an optimally tuned hybrid with spin-orbit coupling run on GaF3 (R-3c), r²SCAN-relaxed geometry finished: computed least direct gap = 10.91 eV; vs measured: band gap 9.6 eV (rhombohedral)
DFT (PBEsol) run on SrIn2O4 (Pnma) finished: formation energy = -2.05 eV/atom